Simulation summary

## monoclinic NiWO4, (001)-oriented surface, 5.0 Å thick film
PBE+U results
largest spin moment on one atom: 1.784 μB